Simulation summary

compound & space group & case & functional & remark & result \\
\hline
SrTl & P4/mmm & Ba substituting for Sr, under +2.4% of biaxial strain in the (001) plane, 1 in 16 & DFT-PBEsol & - & DOS within ~0.4 eV of E$_F$ 0.589 states/eV per atom \\
C$_5$Ta$_8$ & R$\bar{3}$m, No. 166 & neutral missing carbon atom (site 3 of 3), 26-atom simulation cell & DFT-PBE & - & DOS within ~0.4 eV of E$_F$ 0.519 states/eV per atom \\
NbWS4 & Pmma & - & GFN1-xTB (tight binding) & - & DOS within ~0.4 eV of E$_F$ 0.551 states/eV per atom \\
cubic scandium dodecaboride & - & - & optB88-vdW & doubtful & DOS within ~0.4 eV of E$_F$ 0.081 states/eV per atom \\
Al$_9$Nb$_2$TaTi$_4$ & Pmmm, No. 47 & - & DFT-PBE & - & DOS within ~0.4 eV of E$_F$ 0.607 states/eV per atom \\
GeSiTi$_2$ & Pmmm, No. 47 & with -1.2% equibiaxial strain parallel to (100) in the ordered crystal's frame & DFT (LDA) & - & DOS within ~0.4 eV of E$_F$ 0.655 states/eV per atom \\
TaFe2 & Fd-3m & neutral Fe-on-Ta antisite, 24-atom cell & DFT-PBE & - & DOS within ~0.4 eV of E$_F$ 1.216 states/eV per atom; electron spin polarization in an energy window around E$_F$ -13.20 %; maximum local spin moment 2.336 Bohr magnetons \\
B$_8$Re$_3$W & Cm, No. 8 & - & SCAN & - & DOS within ~0.4 eV of E$_F$ 0.240 states/eV per atom \\
La3ZnO4 & P-43m & - & DFT-r2SCAN & doubtful & DOS within ~0.4 eV of E$_F$ 0.497 states/eV per atom \\
Co$_4$NbTi & F$\bar{4}$3m, No. 216 & neutral titanium-on-niobium antisite, 24-atom simulation cell & DFT (LDA) & - & DOS within ~0.4 eV of E$_F$ 1.398 states/eV per atom \\
Si$_2$TiW & P$\bar{6}$m2, No. 187 & molybdenum substituting for tungsten, 1 of 9 replaced & DFT-r2SCAN & - & DOS within ~0.4 eV of E$_F$ 0.466 states/eV per atom \\
Se$_2$SnTe$_2$W & P$\bar{1}$, No. 2 & - & LAK & - & DOS within ~0.4 eV of E$_F$ 0.448 states/eV per atom \\
HfTiV2O8 & Immm & - & DFT-PBE & doubtful & DOS within ~0.4 eV of E$_F$ 0.444 states/eV per atom; electron spin polarization in an energy window around E$_F$ 97.50 % \\
B2 BeCo & - & - & DFT (LDA) & - & DOS within ~0.4 eV of E$_F$ 1.046 states/eV per atom; electron spin polarization in an energy window around E$_F$ -28.15 %; maximum local spin moment 0.336 Bohr magnetons \\
fcc platinum & - & - & DFT-r2SCAN & doubtful & DOS within ~0.4 eV of E$_F$ 1.462 states/eV per atom \\
CrHfN$_4$Zr$_2$ & R3m, No. 160 & molybdenum substituting for chromium, 1 of 4 replaced & DFT-PBE & - & DOS within ~0.4 eV of E$_F$ 0.321 states/eV per atom; electron spin polarization in an energy window around E$_F$ -6.64 %; net spin magnetic moment per cell 7.426 Bohr magnetons; maximum local spin moment 2.292 Bohr magnetons \\
Co$_3$Ge$_2$HfSiTi$_2$ & Pm, No. 6 & - & DFT-PBE & - & DOS within ~0.4 eV of E$_F$ 0.724 states/eV per atom \\
PdPtSi$_2$ & P4mm, No. 99 & germanium substituting for silicon (next to 4 Pd and 2 Pt), 1 of 16 replaced & DFT-PBE & - & DOS within ~0.4 eV of E$_F$ 0.229 states/eV per atom \\
As$_3$PSn$_4$ & Pm$\bar{3}$m, No. 221 & antimony substituting for tin (next to 6 As), 1 of 16 replaced & DFT-PBE & - & DOS within ~0.4 eV of E$_F$ 0.370 states/eV per atom \\
Al$_4$TaTi & Amm2, No. 38 & neutral missing aluminum atom (site 2 of 4), 36-atom simulation cell & optB88-vdW & - & DOS within ~0.4 eV of E$_F$ 0.445 states/eV per atom \\
FeMoPSb & Pm, No. 6 & tungsten substituting for molybdenum (site 2 of 2), 12.5% W doping & DFT-PBE & - & DOS within ~0.4 eV of E$_F$ 0.797 states/eV per atom; electron spin polarization in an energy window around E$_F$ -19.37 %; net spin magnetic moment per cell 8.194 Bohr magnetons; maximum local spin moment 1.099 Bohr magnetons \\
Si5C2Ge3 & Cm & Sb substituting for Ge (site 2 of 3), 1 in 9 & DFT-r2SCAN & - & DOS within ~0.4 eV of E$_F$ 0.112 states/eV per atom \\
LaSbTe & P4/nmm & Bi substituting for Sb, 1 in 8 & DFT-PBE & doubtful & DOS within ~0.4 eV of E$_F$ 0.219 states/eV per atom \\
antifluorite magnesium plumbide & - & indium substituting for magnesium, 1 of 16 replaced & DFT-PBE & - & DOS within ~0.4 eV of E$_F$ 0.220 states/eV per atom \\
cubic perovskite BaNbO$_3$ & Pm$\bar{3}$m, No. 221 & - & DFT-PBEsol & - & DOS within ~0.4 eV of E$_F$ 0.255 states/eV per atom \\
HfZrH4 & C2/m & F substituting for H (6-fold site), 25% F & DFT-PBE & doubtful: the average over energy may be far from the value at the Fermi level itself, and can even change the other way & DOS within ~0.4 eV of E$_F$ 0.235 states/eV per atom \\
AsCu$_2$Mn$_2$Sb & P4mm, No. 99 & - & DFT-PBEsol & - & DOS within ~0.4 eV of E$_F$ 0.453 states/eV per atom; electron spin polarization in an energy window around E$_F$ 0.32 %; maximum local spin moment 3.298 Bohr magnetons \\
SSe$_3$ & Im$\bar{3}$m, No. 229 & - & rev-vdW-DF2 & - & DOS within ~0.4 eV of E$_F$ 0.527 states/eV per atom; polycrystalline shear modulus in the Voigt-Reuss-Hill approximation 18.34 GPa; Young's modulus (Voigt–Reuss–Hill average) 50.91 GPa; Hill-averaged Poisson ratio 0.388 \\
Nb$_2$Si$_8$TaZr & C222, No. 21 & neutral missing silicon atom (next to 3 Nb, 9 Si and 2 Zr), 36-atom simulation cell & r²SCAN+rVV10 & - & DOS within ~0.4 eV of E$_F$ 0.299 states/eV per atom \\
W2MoGeSi5 & Cm & neutral Si vacancy (next to 1 Mo, 5 Si and 4 W), 27-atom cell & DFT-PBEsol & - & DOS within ~0.4 eV of E$_F$ 0.363 states/eV per atom \\
Ga2NP & P3m1 & Si substituting for Ga (next to 1 N), 25% Si & DFT-PBEsol & doubtful & DOS within ~0.4 eV of E$_F$ 0.191 states/eV per atom \\
Fe$_6$PdPt & P4/mmm, No. 123 & - & DFT-PBE & - & DOS within ~0.4 eV of E$_F$ 1.086 states/eV per atom; electron spin polarization in an energy window around E$_F$ -59.52 %; maximum local spin moment 2.732 Bohr magnetons \\